compound & symmetry & method & result \\
\hline
La2NpO6 & C2/m & r2SCAN+U & mean atoms-in-molecules (AIM) charge on La 2.15 e; mean atoms-in-molecules (AIM) charge on Np 2.85 e; mean atoms-in-molecules (AIM) charge on O -1.19 e \\
HgBePO4 & Pna21 & DFT-r2SCAN & mean atoms-in-molecules (AIM) charge on Hg 0.69 e; mean atoms-in-molecules (AIM) charge on Be 1.77 e; mean atoms-in-molecules (AIM) charge on P 3.90 e; mean atoms-in-molecules (AIM) charge on O -1.59 e \\
O16P4Sb3Sn & Pm & DFT-r2SCAN & mean atoms-in-molecules (AIM) charge on Sn 2.06 e; mean atoms-in-molecules (AIM) charge on Sb 2.12 e; mean atoms-in-molecules (AIM) charge on P 3.88 e; mean atoms-in-molecules (AIM) charge on O -1.50 e \\
AgAuGa2Te4 & I-4 & r2SCAN+rVV10 & mean atoms-in-molecules (AIM) charge on Ag 0.13 e; mean atoms-in-molecules (AIM) charge on Au -0.24 e; mean atoms-in-molecules (AIM) charge on Ga 0.69 e; mean atoms-in-molecules (AIM) charge on Te -0.32 e \\
C7H5O2I & P21 & r2SCAN+rVV10 & mean atoms-in-molecules (AIM) charge on C 0.19 e; mean atoms-in-molecules (AIM) charge on H 0.21 e; mean atoms-in-molecules (AIM) charge on O -1.21 e; mean atoms-in-molecules (AIM) charge on I 0.09 e \\
Cs2GdScSe4 & P-3m1 & r2SCAN+rVV10 & mean atoms-in-molecules (AIM) charge on Cs 0.76 e; mean atoms-in-molecules (AIM) charge on Gd 1.85 e; mean atoms-in-molecules (AIM) charge on Sc 1.84 e; mean atoms-in-molecules (AIM) charge on Se -1.31 e \\
FeOF & P21/c & r2SCAN+U & mean atoms-in-molecules (AIM) charge on Fe 1.98 e; mean atoms-in-molecules (AIM) charge on O -1.19 e; mean atoms-in-molecules (AIM) charge on F -0.79 e \\
Bi5Cu4S10 & C2/m & DFT-r2SCAN & mean atoms-in-molecules (AIM) charge on Bi 1.31 e; mean atoms-in-molecules (AIM) charge on Cu 0.58 e; mean atoms-in-molecules (AIM) charge on S -0.89 e \\
Sb2Sc6SeTe3 & C2/m & DFT-r2SCAN & mean atoms-in-molecules (AIM) charge on Sc 1.55 e; mean atoms-in-molecules (AIM) charge on Sb -1.73 e; mean atoms-in-molecules (AIM) charge on Te -1.39 e; mean atoms-in-molecules (AIM) charge on Se -1.70 e \\
LaGa2AlS6 & C2/c & DFT-r2SCAN & mean atoms-in-molecules (AIM) charge on La 1.99 e; mean atoms-in-molecules (AIM) charge on Ga 1.36 e; mean atoms-in-molecules (AIM) charge on Al 2.35 e; mean atoms-in-molecules (AIM) charge on S -1.18 e \\
MgZrPd2Zn2 & P-3m1 & DFT-r2SCAN & mean atoms-in-molecules (AIM) charge on Mg 1.57 e; mean atoms-in-molecules (AIM) charge on Zr 1.55 e; mean atoms-in-molecules (AIM) charge on Pd -1.36 e; mean atoms-in-molecules (AIM) charge on Zn -0.21 e \\
Ca2Rh3 & Cmce & DFT-r2SCAN & mean atoms-in-molecules (AIM) charge on Ca 1.35 e; mean atoms-in-molecules (AIM) charge on Rh -0.90 e \\
Ba4InZn3 & I4/mmm & DFT-r2SCAN & mean atoms-in-molecules (AIM) charge on Ba 1.06 e; mean atoms-in-molecules (AIM) charge on Zn -0.98 e; mean atoms-in-molecules (AIM) charge on In -1.32 e \\
C12H22IPSi & P21 & r2SCAN+rVV10 & mean atoms-in-molecules (AIM) charge on Si 2.90 e; mean atoms-in-molecules (AIM) charge on C -0.53 e; mean atoms-in-molecules (AIM) charge on P 2.84 e; mean atoms-in-molecules (AIM) charge on H 0.06 e; mean atoms-in-molecules (AIM) charge on I -0.74 e \\
C16H12CdN10O6 & P-1 & r2SCAN+rVV10 & mean atoms-in-molecules (AIM) charge on Cd 1.42 e; mean atoms-in-molecules (AIM) charge on C 0.60 e; mean atoms-in-molecules (AIM) charge on O -0.53 e; mean atoms-in-molecules (AIM) charge on N -0.93 e; mean atoms-in-molecules (AIM) charge on H 0.12 e \\
Al3Co & Pnma & DFT-r2SCAN & mean atoms-in-molecules (AIM) charge on Co -4.78 e; mean atoms-in-molecules (AIM) charge on Al 1.59 e \\